{"formula": "trigonal Ti2C", "sg": "R-3m, no. 166", "xc": "r2SCAN meta-GGA", "theoretical bandgap [eV]": 0.00}